[r2SCAN+SOC] Sc2ZrPdPt2 [C2/c, no. 15], under biaxial strain of -1% in the (001) plane: density of states N(E) averaged over approximately E_F ± 0.4 eV = 0.471 states/eV per atom
[HSE06] HfZrSi [Ima2]: density of states N(E) averaged over approximately E_F ± 0.4 eV = 0.298 states/eV per atom, maximum zone-centre vibrational frequency of the computational cell = 341.7 cm⁻¹, ΔH_mix relative to Hf2Si (I4/mcm) and Zr2Si (I4/mcm) = 0.630 meV/atom
[BEEF-vdW] TiAl2 [P63/mmc, no. 194] (remark: doubtful: the average over energy may be far from the value at the Fermi level itself, and can even change the other way): density of states N(E) averaged over approximately E_F ± 0.4 eV = 0.516 states/eV per atom
[LDA] ZrScRh10 [C2/m, no. 12]: density of states N(E) averaged over approximately E_F ± 0.4 eV = 1.103 states/eV per atom
[PBEsol] SrIrFeGe2 [I-4m2]: density of states N(E) averaged over approximately E_F ± 0.4 eV = 0.687 states/eV per atom, spin polarisation near the Fermi level = -29.17 %, maximum zone-centre vibrational frequency of the computational cell = 278.9 cm⁻¹, largest atomic spin magnetic moment = 0.528 μB
[LDA] Hf3TaIn8 [I4/mmm, no. 139]: density of states N(E) averaged over approximately E_F ± 0.4 eV = 0.606 states/eV per atom
[LAK] WMoSi4C6 [P3m1, no. 156]: density of states N(E) averaged over approximately E_F ± 0.4 eV = 0.281 states/eV per atom
[LDA] In3Al3N2Sb4 [P3m1]: density of states N(E) averaged over approximately E_F ± 0.4 eV = 0.246 states/eV per atom
[N12] CaAl2PtPb [Fmm2, no. 42]: density of states N(E) averaged over approximately E_F ± 0.4 eV = 0.332 states/eV per atom
[HSE06+D3(BJ)] FeTaTeSe2 [Pm] (remark: not the ground state): density of states N(E) averaged over approximately E_F ± 0.4 eV = 0.145 states/eV per atom, spin polarisation near the Fermi level = -31.30 %, largest atomic spin magnetic moment = 3.140 μB, ΔH_mix relative to FeTaTe3 (P21/m) and FeTaSe3 (P21/m) = -1.703 meV/atom
[PBEsol] N2Te3O2 [C2/c, no. 15] (remark: doubtful): density of states N(E) averaged over approximately E_F ± 0.4 eV = 0.206 states/eV per atom
[HSE06] In2Al2N3Sb [Pm]: density of states N(E) averaged over approximately E_F ± 0.4 eV = 0.092 states/eV per atom
[LDA] Ti2Nb2Ru [R-3m, no. 166]: density of states N(E) averaged over approximately E_F ± 0.4 eV = 1.069 states/eV per atom
[r²SCAN] In5Al2As4Bi3 [R3m, no. 160]: density of states N(E) averaged over approximately E_F ± 0.4 eV = 0.069 states/eV per atom
[HSE06+D3(BJ)] Ti2Te5S [Pm, no. 6]: density of states N(E) averaged over approximately E_F ± 0.4 eV = 0.195 states/eV per atom, ΔH_mix relative to TiS3 (P21/m) and TiTe3 (P21/m) = 22.65 meV/atom
[N12] PtTe2 [P-3m1, no. 164]: density of states N(E) averaged over approximately E_F ± 0.4 eV = 0.404 states/eV per atom